Computed values

barium lanthanum zinc sulfide (BaLa2ZnS5) (space group I4/mcm), Dy(La) defect, at the chemical potential limit most favorable to the defect
functional: r²SCAN with HSE06 band edges
ΔH_f (E_F = E_VBM + E_g/2): 0.51 eV